O vacancy near the (11-20)-oriented 4H-SiC/SiO2 interface, layer: amorphous SiO2, distance from interface 1: 2.0 Å, bonded atoms: 2 Si / DFT (r2SCAN) (remark: one site in one model; a metastable level in HSE06; the carrier is trapped on other atoms nearby; the same calculation in HSE06 missed its lab check) / 0/-1 CTL referenced to the 4H-SiC VBM: 2.56 eV